crystal & space group & system & method & remark & net spin moment of the cell [μB] & largest spin moment on one atom [μB] \\
\hline
MoSSe & P-6m2 & Cl substituting for Se, 1 in 8 & rVV10 & doubtful & 0.228 & 0.050 \\
rhombohedral Hf$_2$ZrSe$_6$ & No. 148 & neutral hafnium vacancy (V$_\text{Hf}$), cell size N$_{atoms}$ = 36 & DFT (PBE) & doubtful: the moment doesn't fit the electron count, so bands are partly filled on this k-mesh & 0.808 & 0.124 \\